TlAlGeO4 [No. 159] was studied in r²SCAN shifted to the HSE06 gap, where its n(E ⊥ c) at 589 nm equals 1.84 and its refractive index at 589 nm for light polarized along c equals 1.82.

RuPd [No. 129] was studied in DFT-r2SCAN, where its reflectance at a wavelength of 450 nm equals 74 %, its reflectance at a wavelength of 550 nm equals 77 %, its reflectance at a wavelength of 633 nm equals 78 % and its reflectance at a wavelength of 650 nm equals 79 %.